Computed values

1. amorphous gallium-zinc oxide (5:1 Ga:Zn), O atom (bonded to 2 Ga and 1 Zn at 1.81 to 1.98 Å), pristine, quenched model 5: DFT (r2SCAN) (remark: such values missed their lab check; a learned potential made the glass) quadrupole coupling C_Q of ¹⁷O 6.07 MHz, field-gradient asymmetry η 0.02
2. non-crystalline In–Ga–Zn oxide with [In]:[Ga]:[Zn] = 1:4:1, O atom (bonded to 1 In, 2 Ga and 1 Zn; 2.83 Å from the defect) at an O vacancy (charge +2; the missing O was bonded to 2 Ga and 1 Zn; nearest metals Ga at 2.1 Å, Ga at 2.4 Å, Ga at 2.8 Å, Ga at 3.0 Å and Zn at 3.2 Å): DFT (r2SCAN) (remark: such values missed their lab check; a learned potential made the glass) quadrupole coupling C_Q of ¹⁷O -2.75 MHz, field-gradient asymmetry η 0.75
3. non-crystalline In–Ga–Zn oxide with [In]:[Ga]:[Zn] = 2:1:3, O atom (bonded to 1 In and 2 Zn; 3.61 Å from the defect) at interstitial H (charge +1; as a hydroxyl; nearest metals Zn at 2.4 Å, Zn at 2.5 Å, Zn at 2.6 Å, Ga at 2.9 Å and Zn at 3.2 Å): DFT (r2SCAN) (remark: such values missed their lab check; a learned potential made the glass; includes a lasting rearrangement of the glass) quadrupole coupling C_Q of ¹⁷O -3.41 MHz, field-gradient asymmetry η 0.84
4. non-crystalline In–Ga–Zn oxide with [In]:[Ga]:[Zn] = 3:2:1, O atom (bonded to 1 In, 1 Ga and 1 Zn; 3.98 Å from the defect) at an O vacancy holding two H (charge 0; as two H on metals; the missing O was bonded to 2 In, 1 Ga and 1 Zn; nearest metals Zn at 1.7 Å, Ga at 2.0 Å, In at 2.8 Å, In at 2.8 Å and In at 3.2 Å): LAK on r2SCAN geometries (remark: such values missed their lab check; a learned potential made the glass; includes a lasting rearrangement of the glass) quadrupole coupling C_Q of ¹⁷O 5.19 MHz
5. amorphous gallium-zinc oxide (1:1 Ga:Zn), O atom (bonded to 1 Ga and 2 Zn; 3.33 Å from the defect) at an O vacancy holding one H (charge -1; as H on metal; the missing O was bonded to 2 Ga and 1 Zn; nearest metals Ga at 1.4 Å, Ga at 2.0 Å, Zn at 2.0 Å, Ga at 3.3 Å and Ga at 3.5 Å): HSE06 on r2SCAN geometries (remark: such values missed their lab check; a learned potential made the glass; metals trap two of the electrons; includes a lasting rearrangement of the glass) quadrupole coupling C_Q of ¹⁷O 5.32 MHz
6. non-crystalline In–Ga–Zn oxide with [In]:[Ga]:[Zn] = 2:3:1, O atom (bonded to 1 In, 2 Ga and 1 Zn; 2.79 Å from the defect) at interstitial H (charge -1; as H on metal; nearest metals Ga at 1.7 Å, In at 1.9 Å, Ga at 2.8 Å, Ga at 3.0 Å and Ga at 3.0 Å): HSE06 on r2SCAN geometries (remark: such values missed their lab check; a learned potential made the glass; usually not the lowest form at this charge) quadrupole coupling C_Q of ¹⁷O 3.58 MHz
7. amorphous indium-zinc oxide (1:1 In:Zn), O atom (bonded to 2 In and 2 Zn; 3.40 Å from the defect) at an O vacancy with one H 2.2 Å away (charge -1; as H on metal; the missing O was bonded to 2 In and 1 Zn; the metals nearest to the vacant site are Zn at 1.7 Å, In at 1.7 Å, In at 1.9 Å, Zn at 3.1 Å and Zn at 3.5 Å): DFT (r2SCAN) (remark: such values missed their lab check; a learned potential made the glass; it may ionize in a larger cell; metals trap two of the electrons, and in HSE06 such forms are almost never as stable as charge +1) quadrupole coupling C_Q of ¹⁷O -2.28 MHz, field-gradient asymmetry η 0.45
8. amorphous In-Zn oxide (In:Zn = 2:1), O atom (bonded to 4 Zn at 1.91 to 1.99 Å), defect-free, quenched sample 4: HSE06 on r2SCAN geometries (remark: such values missed their lab check; a learned potential made the glass) quadrupole coupling C_Q of ¹⁷O -1.14 MHz
9. amorphous In2O3, O atom (bonded to 4 In; 2.73 Å from the defect) at an O vacancy holding one H (charge -1; as H on metal; the missing O was bonded to 3 In; nearest metals In at 1.7 Å, In at 1.9 Å, In at 2.2 Å, In at 3.3 Å and In at 3.7 Å): LAK on r2SCAN geometries (remark: such values missed their lab check; a learned potential made the glass; the structure isn't a minimum in HSE06; it may ionize in a larger cell; metals trap two of the electrons, and in HSE06 such forms are almost never as stable as charge +1) quadrupole coupling C_Q of ¹⁷O 2.25 MHz
10. non-crystalline In–Ga–Zn oxide with [In]:[Ga]:[Zn] = 3:1:1, O atom (bonded to 3 In; 3.56 Å from the defect) at interstitial H (charge +1; as a hydroxyl; nearest metals Zn at 2.3 Å, Zn at 2.5 Å, In at 2.6 Å, In at 2.8 Å and In at 2.8 Å): LAK on r2SCAN geometries (remark: such values missed their lab check; a learned potential made the glass; includes a lasting rearrangement of the glass) quadrupole coupling C_Q of ¹⁷O 4.56 MHz
11. amorphous gallium-zinc oxide (1:2 Ga:Zn), O atom (bonded to 1 Ga and 3 Zn at 1.92 to 2.09 Å), pristine, quenched model 3: HSE06 on r2SCAN geometries (remark: such values missed their lab check; a learned potential made the glass) quadrupole coupling C_Q of ¹⁷O -3.82 MHz
12. non-crystalline In–Ga–Zn oxide with [In]:[Ga]:[Zn] = 4:1:1, O atom (bonded to 3 In and 1 Zn at 2.04 to 2.38 Å), pristine, quenched model 6: HSE06 on r2SCAN geometries (remark: such values missed their lab check; a learned potential made the glass) quadrupole coupling C_Q of ¹⁷O -1.70 MHz
13. non-crystalline InGaZnO4 formed by cooling at 3 kelvin per picosecond, O atom (bonded to 2 Ga and 2 Zn; 2.78 Å from the defect) at interstitial H (charge -1; as a hydroxyl; nearest metals Ga at 2.4 Å, Ga at 2.4 Å, Zn at 2.6 Å, Ga at 3.2 Å and Ga at 3.3 Å): LAK on r2SCAN geometries (remark: such values missed their lab check; a learned potential made the glass; it may ionize in a larger cell; metals trap two of the electrons, and in HSE06 such forms are almost never as stable as charge +1) quadrupole coupling C_Q of ¹⁷O 2.95 MHz
14. non-crystalline In–Ga–Zn oxide with [In]:[Ga]:[Zn] = 3:1:2, O atom (bonded to 1 In, 1 Ga and 1 Zn; to 1 In, 1 Ga and 2 Zn without the defect; 2.60 Å from the defect) at an O vacancy (charge 0; the missing O was bonded to 3 In; nearest metals In at 1.9 Å, In at 1.9 Å, In at 2.3 Å, Zn at 3.5 Å and Zn at 3.5 Å): HSE06 on r2SCAN geometries (remark: such values missed their lab check; a learned potential made the glass) quadrupole coupling C_Q of ¹⁷O 5.28 MHz
15. amorphous indium-zinc oxide (1:3 In:Zn), O atom (bonded to 3 In at 2.08 to 2.13 Å), pristine, quenched model 5: DFT (r2SCAN) (remark: such values missed their lab check; a learned potential made the glass) quadrupole coupling C_Q of ¹⁷O 4.33 MHz, field-gradient asymmetry η 0.21
16. Ga2O3 in the amorphous phase, O atom (bonded to 3 Ga at 1.84 to 2.00 Å) (the 3rd highest in coupling of 3 such), pristine, quenched model 6: HSE06 on r2SCAN geometries (remark: such values missed their lab check; a learned potential made the glass) quadrupole coupling C_Q of ¹⁷O 5.25 MHz
17. amorphous indium-gallium oxide (1:5 In:Ga), O atom (bonded to 2 In and 2 Ga; 3.28 Å from the defect) at an O vacancy (charge +2; the missing O was bonded to 3 Ga; nearest metals Ga at 1.9 Å, Ga at 1.9 Å, Ga at 2.0 Å, Ga at 3.5 Å and Ga at 3.6 Å): DFT (r2SCAN) (remark: such values missed their lab check; a learned potential made the glass) quadrupole coupling C_Q of ¹⁷O 1.19 MHz, field-gradient asymmetry η 0.73
18. non-crystalline In–Ga–Zn oxide with [In]:[Ga]:[Zn] = 5:1:3, O atom (bonded to 1 In and 2 Zn; to 1 In, 1 Ga and 2 Zn without the defect; 1.75 Å from the defect) at an O vacancy (charge +2; the missing O was bonded to 1 In, 1 Ga and 1 Zn; nearest metals Ga at 1.8 Å, Zn at 2.1 Å, In at 2.4 Å, Zn at 3.3 Å and In at 3.4 Å): DFT (r2SCAN) (remark: such values missed their lab check; a learned potential made the glass) quadrupole coupling C_Q of ¹⁷O 4.29 MHz, field-gradient asymmetry η 0.61
19. amorphous indium-gallium oxide (1:2 In:Ga), O atom (bonded to 1 In and 3 Ga; 3.62 Å from the defect) at an O vacancy holding one H (charge -1; as H on metal; the missing O was bonded to 2 Ga; nearest metals Ga at 1.4 Å, Ga at 1.7 Å, Ga at 2.6 Å, In at 2.9 Å and In at 3.5 Å): HSE06 on r2SCAN geometries (remark: such values missed their lab check; a learned potential made the glass; metals trap two of the electrons, and in HSE06 such forms are almost never as stable as charge +1) quadrupole coupling C_Q of ¹⁷O 2.34 MHz
20. non-crystalline In–Ga–Zn oxide with [In]:[Ga]:[Zn] = 1:2:1, O atom (bonded to 3 Ga at 1.87 to 1.89 Å), pristine, quenched model 6: HSE06 on r2SCAN geometries (remark: such values missed their lab check; a learned potential made the glass) quadrupole coupling C_Q of ¹⁷O 6.51 MHz
21. amorphous In-Ga-Zn oxide (In:Ga:Zn = 4:2:3), O atom (bonded to 3 Ga; to 3 Ga and 1 Zn without the defect; 3.80 Å from the defect) at interstitial H (charge -1; as a hydroxyl; nearest metals Zn at 2.4 Å, In at 2.7 Å, In at 2.8 Å, In at 2.8 Å and Ga at 3.4 Å): LAK on r2SCAN geometries (remark: such values missed their lab check; a learned potential made the glass; it may ionize in a larger cell; metals trap two of the electrons, and in HSE06 such forms are almost never as stable as charge +1; includes a lasting rearrangement of the glass) quadrupole coupling C_Q of ¹⁷O 3.96 MHz
22. amorphous gallium-zinc oxide (2:1 Ga:Zn), O atom (neighbours Ga at 1.86 Å (which has 4 O), Ga at 1.90 Å (3 O), Ga at 1.92 Å (4 O); 2.38 Å from the defect) at an O vacancy holding one H (charge +1; as H on metal; the missing O was bonded to 2 Ga and 2 Zn; nearest metals Ga at 1.7 Å, Ga at 2.2 Å, Zn at 2.5 Å, Zn at 2.5 Å and Zn at 2.9 Å): DFT (r2SCAN) (remark: such values missed their lab check; a learned potential made the glass) quadrupole coupling C_Q of ¹⁷O 6.12 MHz, field-gradient asymmetry η 0.59
23. amorphous indium-zinc oxide (5:1 In:Zn), O atom (neighbours Zn at 1.88 Å (which has 4 O), In at 2.03 Å (5 O), In at 2.08 Å (5 O); 2.62 Å from the defect) at an O vacancy holding one H (charge +1; as H on metal; the missing O was bonded to 3 In; nearest metals In at 2.0 Å, In at 2.3 Å, In at 2.3 Å, Zn at 3.0 Å and In at 3.4 Å): DFT (r2SCAN) (remark: such values missed their lab check; a learned potential made the glass) quadrupole coupling C_Q of ¹⁷O 4.16 MHz, field-gradient asymmetry η 0.54
24. amorphous Ga-Zn oxide (Ga:Zn = 1:5), O atom (bonded to 4 Zn; 3.73 Å from the defect) at an O vacancy holding one H (charge +1; as H on metal; the missing O was bonded to 4 Zn; nearest metals Zn at 1.8 Å, Zn at 1.9 Å, Zn at 2.6 Å, Zn at 2.7 Å and Zn at 3.1 Å): DFT (r2SCAN) (remark: such values missed their lab check; a learned potential made the glass) quadrupole coupling C_Q of ¹⁷O -2.52 MHz, field-gradient asymmetry η 0.46
25. amorphous In-Ga oxide (In:Ga = 1:1), O atom (bonded to 2 In and 1 Ga; 2.90 Å from the defect) at interstitial H (charge -1; as H on metal; nearest metals In at 1.8 Å, In at 2.1 Å, Ga at 2.7 Å, In at 3.2 Å and Ga at 3.4 Å): LAK on r2SCAN geometries (remark: such values missed their lab check; a learned potential made the glass; usually not the lowest form at this charge; includes a lasting rearrangement of the glass) quadrupole coupling C_Q of ¹⁷O 4.52 MHz
26. amorphous indium-gallium oxide (2:1 In:Ga), O atom (bonded to 3 Ga at 1.89 to 2.01 Å), pristine, quenched model 8: DFT (r2SCAN) (remark: such values missed their lab check; a learned potential made the glass) quadrupole coupling C_Q of ¹⁷O 5.39 MHz, field-gradient asymmetry η 0.42
27. amorphous indium-zinc oxide (1:5 In:Zn), O atom (neighbours Zn at 1.94 Å (which has 4 O), Zn at 1.99 Å (4 O), In at 2.11 Å (5 O), In at 2.30 Å (5 O); 2.43 Å from the defect) at an O vacancy holding one H (charge +1; as H on metal; the missing O was bonded to 2 In and 2 Zn; nearest metals Zn at 2.0 Å, In at 2.2 Å, Zn at 2.3 Å, In at 2.4 Å and In at 2.8 Å): HSE06 on r2SCAN geometries (remark: such values missed their lab check; a learned potential made the glass) quadrupole coupling C_Q of ¹⁷O -1.50 MHz, field-gradient asymmetry η 0.65
28. amorphous indium-zinc oxide (1:2 In:Zn), O atom (bonded to 4 Zn; 2.97 Å from the defect) at an O vacancy holding one H (charge -1; as H on metal; the missing O was bonded to 2 In and 2 Zn; nearest metals Zn at 1.9 Å, In at 2.1 Å, Zn at 2.4 Å, In at 2.5 Å and Zn at 2.9 Å): DFT (r2SCAN) (remark: such values missed their lab check; a learned potential made the glass; it may ionize in a larger cell; metals trap two of the electrons, and in HSE06 such forms are almost never as stable as charge +1; includes a lasting rearrangement of the glass) quadrupole coupling C_Q of ¹⁷O 2.51 MHz, field-gradient asymmetry η 0.33